Simulation summary

r²SCAN+rVV10 run on Cs2SeCl6 in Fm-3m finished: magnetic moment = 0.0 μB per atom
r²SCAN+rVV10 run on CsTaS3 in Pnma finished: magnetic moment = 0.0 μB per atom
r²SCAN+U run on Li2Co2GeO5 in Cc finished: magnetic moment = 0.0 μB per atom
r²SCAN+rVV10 run on NiIBr in P63mc finished: magnetic moment = 0.0 μB per atom
r²SCAN+rVV10 run on CsNaRu2O6 in C2/m finished: magnetic moment = 0.0 μB per atom
DFT (PBE) run on Ge3Te2S in P3m1 finished: magnetic moment = 0.0 μB per atom
r²SCAN+rVV10 run on KBS2 in R-3c finished: magnetic moment = 0.0 μB per atom
r2SCAN meta-GGA run on Lu2Ni2Sn in Cmmm finished: magnetic moment = 0.0 μB per atom
DFT (PBEsol) run on TaNbN in Pca21 finished: magnetic moment = 0.0 μB per atom
r2SCAN meta-GGA run on Li2ClF in P4/mmm finished: magnetic moment = 0.0 μB per atom
r2SCAN meta-GGA run on PtAl2 in I4/mcm finished: magnetic moment = 0.0 μB per atom
r2SCAN meta-GGA run on VMnCo2As2 in I-42d finished: magnetic moment = 0.7 μB per atom